ZrO₂:Sc (Pca2₁, 6.25% cation-site substitution, 1.56% of O sites vacant for charge balance), (001) film, equibiaxial strain -2%, one SQS realization, cell contents Zr₃₀Sc₂O₆₃
functional: LDA
remark: not checked against measurements
tr(ε^S)/3 (static, relative): 23.6
out-of-plane static relative permittivity of the film, strain-clamped: 27.0
ε∞ (mean): 5.45
static dielectric tensor component ε11 at fixed strain, with 1 along the long axis a: 19.8
clamped static relative permittivity along b: 24.1
clamped static relative permittivity along the polar axis c: 27.0